Computed values

We ran TASK on r2SCAN+rVV10 geometries on a ferroelectric o-phase (Pca21) Hf0.5Zr0.5O2 (001) layer between two grounded W (110) contacts (8 cation planes thick, ordered alloy, bcc W strained to fit the film, abrupt single-domain model, polarization counted from cubic fluorite, with Ti in place of all the outermost cations at its top interface, polarized toward the top interface) (remark: not checked against measurements) and found that its out-of-plane electric field in the film (negative if it opposes the polarization) is 3.9 MV/cm.